Simulation summary

When L10 AuCu (-2.4% uniaxial strain along [001]) is calculated with PET-OMat-S (machine-learned potential), the wavenumber of the lowest-lying optical phonon at the Brillouin zone centre (negative if imaginary) is 153.8 cm^-1.

When indium gallium nitride (InGa<sub>2</sub>N<sub>3</sub>) [I-4m2] is calculated with MACE-MPA-0 (machine-learned potential), the average volume per atom is 13.0 A^3/atom.

When magnesium zinc cadmium oxide (Mg<sub>4</sub>ZnCdO<sub>6</sub>) [C2/m] is calculated with HSE06, the calculated electronic band gap is 4.18 eV.

When intermetallic Al<sub>6</sub>Sn<sub>5</sub> [R-3c] is calculated with MACE-MPA-0 (machine-learned potential), the formation enthalpy is 0.17 eV atom⁻¹.

We ran LDA on calcium peroxide [C2/c] (-3% biaxial strain in the (001) plane) and found that its average volume per atom is 11.3 A^3/atom.

When unstrained CuGaTe2 (chalcopyrite, I-42d) is measured, the band gap is 1.23 eV. We ran HSE06 on chalcopyrite copper gallium telluride [I-42d] (+3% uniaxial strain along [100]) and found that its calculated min. direct gap is 1.257 eV, its strain energy E<sub>s</sub> is 3.730 meV atom⁻¹ and its axial stress under uniaxial loading (tensile positive) is 1.475 GPa.

We ran WC on AuMn3N [Pm-3m] (remark: not the ground state) and found that its magnetic moment is 2.00 μB/atom.

We ran PBEsol on yttrium scandium indium nitride (YSc<sub>2</sub>In<sub>2</sub>N<sub>5</sub>) [Imm2] and found that its compression modulus is 187 GPa.

We ran PBEsol on AgHg2AlS4 [I-42m] and found that its electron effective mass is 0.09 mₑ.

When intermetallic SrCaAl [P4/nmm] is calculated with PBEsol, the mean density of states in a window of roughly ±0.2 eV centred on E<sub>F</sub> is 1.029 states/eV per atom.

Measurements on unstrained Pt0.5Ni0.5 (alloy, disordered fcc, Fm-3m) find a band gap of 0 eV (a metal, no gap). We ran r2SCAN on intermetallic PtNi [R-3m] (-1% biaxial strain in the (11-20) plane) and found that its calculated electronic band gap is 0.00 eV.

When intermetallic AuIn<sub>2</sub>Sn [I-4m2] is calculated with r2SCAN, the mean density of states in a window of roughly ±0.2 eV centred on E<sub>F</sub> is 0.393 states/eV per atom, the average v<sub>F</sub> is 12.71 10⁵ m/s, the Drude plasma energy ħω_p averaged over directions is 8.859 eV, the in-plane Drude plasma frequency is 8.935 eV, the bare c-axis plasma frequency ω<sub>p</sub>,c is 8.707 eV and the direction-averaged ρλ is 8.807 10⁻¹⁶ Ω m².

When BiSb<sub>3</sub>Te<sub>4</sub>I<sub>4</sub> [P3m1] is calculated with r2SCAN+D3(BJ), the average volume per atom is 37.0 A^3/atom.

We ran r2SCAN on intermetallic AgAu<sub>4</sub>Sn [F-43m] and found that its average volume per atom is 19.8 A^3/atom.

When cesium zinc bismuth fluoride (CsZnBiF<sub>6</sub>) [P312] is calculated with r2SCAN, the formation enthalpy is -2.65 eV atom⁻¹.

We ran LDA on Be2SeS [Cmmm] and found that its hole eff. mass (directional harmonic avg.) is 0.568 mₑ.

When Mg6SnO8 [Fm-3m] is calculated with PBEsol, the compression modulus is 131 GPa.

When InSc<sub>3</sub>N<sub>2</sub>As<sub>2</sub> [P3m1] is calculated with PBEsol, the average volume per atom is 20.0 A^3/atom.

When intermetallic Pt<sub>3</sub>Cu<sub>2</sub>Ga [P2/m] is calculated with r2SCAN, the mean density of states in a window of roughly ±0.4 eV centred on E<sub>F</sub> is 0.365 states/eV per atom and the maximum zone-centre vibrational frequency of the computational cell is 228.3 cm^-1.

We ran r2SCAN on MgCd2Zn3S6 [P3m1] and found that its hole eff. mass (directional harmonic avg.) is 0.618 mₑ.

When ScAgIn2 [Fm-3m] is calculated with PBEsol, the average volume per atom is 20.4 A^3/atom.

When calcium bismuth oxide (CaBi<sub>2</sub>O<sub>6</sub>) [P-31m] (+1% biaxial strain in the (0001) plane) is calculated with r2SCAN, the average volume per atom is 14.9 A^3/atom.

When Na2Sn2O5 [C2/m] is calculated with r2SCAN+D3(BJ)-ATM (remark: doubtful), the hole eff. mass (directional harmonic avg.) is 3.315 mₑ.

We ran HSE06 on MgY2HfO6 [R-3] and found that its calculated min. direct gap is 6.193 eV.